Calculated properties

(10-10) face of GaN with no preadsorbed species, etch step *NH2 + *NH → *N + NH3(g) (NH3 forming from NH2 and a neighbouring NH; once the site has reacted with 3 HBr), computational cell spanning 0.99 nm² in the surface plane by RPBE//r2SCAN+rVV10 (remark: not checked against measurements; a better way to the gas may need less; includes a rearrangement after desorption) → desorption energy of the gas-phase product 0.38 eV
β-Si3N4(0001) with 6.0 NH2 and 6.0 NH per nm², etch step (*N)2(*NH)Si(OH) + H2O(g) + NH3(g) → (*N)(*NH)Si(OH)2 + *NH + NH3(g) (H2O breaking the Si-N back bond (to *N), with NH3 as the proton's relay), 1.50 nm² cell by r2SCAN+rVV10 (remark: not checked against measurements; a better way to the gas may need less) → desorption energy of the gas-phase product 0.30 eV
(100) face of MgO with no preadsorbed species, etch step *Mg + *OH + HBr(g) → *Mg-Br + H2O(g) (HBr turning OH into H2O; once the site has reacted with 1 HBr), computational cell spanning 1.41 nm² in the surface plane by rev-vdW-DF2//r2SCAN+rVV10 (remark: not checked against measurements; includes a rearrangement after desorption) → desorption energy of the gas-phase product 0.23 eV
amorphous SiO2 with 4.1 F per nm², etch step (*O)SiF3 + Cl(g) → *O• + SiClF3(g) (Cl• breaking the last Si-O back bond, from the Si side; once the site has reacted with 1 HF), at a site where one Si atom starts bonded to F at 1.56, F at 1.56, F at 1.57, O at 1.60 Å, 1.45 nm² cell by rev-vdW-DF2//r2SCAN+rVV10 (remark: not checked against measurements; one patch of a glass that a learned potential made; one site of one small amorphous model; the surface is metastable, as it has a lower form) → product desorption energy 0.44 eV
hydroxylated m-ZrO2(-111) slab carrying 4.5 bridging OH groups per square nanometre, reaction O-Ti(NMe2)3* + H2O → O-Ti(NMe2)2(OH)* + HNMe2 (co-reactant's ligand exchange; following O-H* + Ti(NMe2)4 → O-Ti(NMe2)3* + HNMe2; the grafted Ti is bonded to two O of the surface), calculated in a cell of 1.33 square nanometers by RPBE//r2SCAN+rVV10 (remark: not checked against measurements; includes a rearrangement after desorption) → desorption energy of the gas-phase product -1.13 eV
Al2O3 (amorphous, F coverage 7.2 nm⁻²), etch step *AlF2 + *O + HF(g) + HF(g) → *AlF2-F + *O-H + HF(g) (HF splitting its H-F bond over AlF2 and O, with a second HF as the proton's relay), Al site, starting bond distances to F/F/O/O = 1.65/1.72/1.79/1.82 Å, 1.11 nm² cell by rev-vdW-DF2//r2SCAN+rVV10 (remark: not checked against measurements; a better way to the gas may need less; one patch of a glass that a learned potential made; one site of one small amorphous model; the surface is metastable, as it has a lower form) → desorption energy of the gas-phase product 0.72 eV
clean (010)-oriented β-Ga2O3 surface, etch step *OH + *OH → *O + H2O(g) (H2O forming from OH and a neighbouring OH; once the site has reacted with 2 HF), computational cell spanning 1.37 nm² in the surface plane by r2SCAN+rVV10 (remark: not checked against measurements; a better way to the gas may need less; the product is barely a minimum; the surface is metastable, as it has a lower form) → desorption energy of the gas-phase product 1.15 eV
OH-functionalized silicon (111) with a single Si-OH bond at each outermost atom, etch step (*Si)3Si(OH) + H2O(g) + H2O(g) → (*Si)2Si(OH)2 + *SiH + H2O(g) (H2O breaking the Si-Si back bond, with a second H2O as the proton's relay), computational cell spanning 1.15 nm² in the surface plane by HSE06-D3(BJ)//r2SCAN+rVV10 with a CCSD(T) cluster correction (remark: not checked against measurements; a better way to the gas may need less) → desorption energy of the gas-phase product 0.72 eV